Simulation summary

crystal	symmetry	theory	remark	highest Γ-point phonon frequency [cm^-1]
AgAuPd	#5	PET-MAD-S 1.6 (machine-learned potential)	without LO-TO splitting	176